Computed values

Within r2SCAN+rVV10, the band of the symmetric Rh-F stretch of F bonded to three Rh (one mode per cell) at the reacting site after the step MoF6 → MoF5* + F* on bare Rh(111) (1.0 nm² cell) (remark: the product may have lower forms) is found to have an average length of the bonds undergoing the stretching vibration of 2.214 angstrom and a longitudinal Cartesian force constant between the bonded atoms of 2.8 eV/Å².
A Cl atom (bonded to Al, and to Hf of the surface; one of 2 alike) of intact adsorbed AlCl3 on monoclinic HfO₂(001) after fluorination, with 7.6 F atoms/nm² in bridge sites (coverage 0.95 per nm²) was studied in HSE06 ΔSCF on r2SCAN+rVV10 geometries (remark: not checked against measurements; one of several forms of this termination; the surface is metastable, as it has a lower form), where its Cl 2p3/2 XPS chemical shift referenced to the Cl atom bonded to Al in the free AlCl₃ molecule equals -1.58 eV.
An F atom (bonded to Al of the surface) of reacted CF2 (split into C (on Al and N) and 2 × F (on Al)) on AlN(0001), with three F for every four top Al atoms (coverage 1.00 per nm²) was studied in HSE06 ΔSCF on r2SCAN+rVV10 geometries (remark: not checked against measurements; the slab has an unscreened polarization field; other products may be lower), where its F 1s XPS chemical shift referenced to the F atom bonded to C in the free CF₂ molecule equals -4.91 eV.
the gas-phase dissociation Sn(hmds)(OH) → Sn(OH) + hmds (hmds: bis(trimethylsilyl)amido) was studied in B2GP-PLYP-D3(BJ)//ωB97X-D3(BJ) (remark: not checked against measurements), where its dissociation energy at 0 K equals 3.71 eV.
A Ga atom (bonded to 4 O; 3.55 Å from the defect) at an O vacancy holding one H (charge -1; as H on metal; the missing O was bonded to 2 Ga and 1 Zn; nearest metals Ga at 1.7 Å, Ga at 2.0 Å, Zn at 2.2 Å, Ga at 3.6 Å and Ga at 3.6 Å) in a-GaZnO (Ga:Zn = 1:1) was studied in HSE06 on r2SCAN geometries (remark: such values missed their lab check; a learned potential made the glass; metals trap two of the electrons), where its ⁷¹Ga C_Q equals -22.7 MHz.
A complex of carbon on the phosphorus site and phosphorus on the indium site in zinc-blende indium monophosphide in F4̄3m, #216 (in its lowest form at each charge) was studied in r2SCAN, where its ΔV_rel (q = -1, E_F = E_V) equals -27.1 Å3, its relaxation volume in charge state -1 with the Fermi level at the conduction band minimum equals -40.8 Å3, its strain derivative of the defect formation energy, dE_f/dε, for biaxial tension in the (001) plane, q = -1, E_F at the VBM equals 105 meV/%, its dE_f/dε for uniaxial stress ∥ [110] (ε > 0 in tension, q = -1, E_F = E_VBM, min. over orientations) equals 51 meV/% and its max ∂E_form/∂ε for [110] uniaxial stress, tension positive, maximum taken over orientations, charge state q = -1, ε_F = VBM equals 54 meV/%.
Within RPBE on r2SCAN geometries, Ca on Si's site in Ti3SiC2 in P63/mmc (remark: not checked against measurements) is found to have a solution energy of Ca relative to bulk Ca and bulk Si of 2.84 eV.
Within r2SCAN, an O atom (bonded to 1 In, 1 Ga and 2 Zn; 3.24 Å from the defect) at an O vacancy (charge +2; the missing O was bonded to 1 In and 3 Zn; nearest metals Zn at 1.8 Å, Zn at 2.0 Å, Zn at 2.2 Å, In at 2.4 Å and Ga at 3.5 Å) in amorphous In-Ga-Zn oxide (In:Ga:Zn = 1:1:4) (remark: such values missed their lab check; a learned potential made the glass) is found to have a ¹⁷O quadrupolar coupling constant C_Q of 2.43 MHz and a quadrupolar asymmetry of 0.67.